Calculated properties

The initial uptake of bis(ethylcyclopentadienyl)ruthenium after the inhibitor trimethoxy(propyl)silane (100 Pa; a layer with a one-molecule gap in each cell wherever it stays) on clean Ru(0001) compared with amorphous Ta2O5 with an OH density of 4.7 nm⁻² (p_precursor = 10 Pa) was studied in transition-state theory on rev-vdW-DF2//r2SCAN+rVV10 (no better than guessing on published processes) (remark: this method missed its lab check on sticking probabilities; first steps on ideal surfaces, not a film's selectivity; one patch of a glass that a learned potential made; the slab has a lower form; this approach missed its lab check on selectivity; uptake on Ta2O5 is rough), where its lg of the substrate-to-substrate uptake rate ratio, Ru(0001) divided by Ta2O5, T = 250 °C equals 15.8.